Hf₂MoZn (space group P4/mmm, no. 123) by DFT (r2SCAN) -> optical absorption per unit volume of a small spherical particle in water between 400 and 700 nm 11 μm²/μm³, optical absorption per unit volume of a small spherical particle in water between 700 and 1350 nm 6.1 μm²/μm³
Fe5B6 (space group Cmmm) by DFT (r2SCAN) -> optical absorption per unit volume of a small spherical particle in water between 400 and 700 nm 15 μm²/μm³, optical absorption per unit volume of a small spherical particle in water between 700 and 1350 nm 6.6 μm²/μm³
SmRhZn (space group Pnma, no. 62) by DFT (r2SCAN) -> optical absorption per unit volume of a small spherical particle in water between 400 and 700 nm 13 μm²/μm³, optical absorption per unit volume of a small spherical particle in water between 700 and 1350 nm 5.4 μm²/μm³
aluminium (Al) (space group I4/mmm, no. 139) by DFT (r2SCAN) -> optical absorption per unit volume of a small spherical particle in water between 400 and 700 nm 1.7 μm²/μm³, optical absorption per unit volume of a small spherical particle in water between 700 and 1350 nm 0.59 μm²/μm³
CaMg₃Al₈ (space group P3m1, no. 156) by DFT (r2SCAN) -> optical absorption per unit volume of a small spherical particle in water between 400 and 700 nm 7.4 μm²/μm³, optical absorption per unit volume of a small spherical particle in water between 700 and 1350 nm 2.0 μm²/μm³
Ca₂PdBi₂ (space group C2/m, no. 12) by r2SCAN+rVV10 -> optical absorption per unit volume of a small spherical particle in water between 400 and 700 nm 18 μm²/μm³, optical absorption per unit volume of a small spherical particle in water between 700 and 1350 nm 8.6 μm²/μm³
Sr₅CaZn₄ (space group P4/mmm, no. 123) by DFT (r2SCAN) -> optical absorption per unit volume of a small spherical particle in water between 400 and 700 nm 47 μm²/μm³, optical absorption per unit volume of a small spherical particle in water between 700 and 1350 nm 6.0 μm²/μm³
Ca2PdCu3P4 (space group P-4m2) by DFT (r2SCAN) -> optical absorption per unit volume of a small spherical particle in water between 400 and 700 nm 21 μm²/μm³, optical absorption per unit volume of a small spherical particle in water between 700 and 1350 nm 8.1 μm²/μm³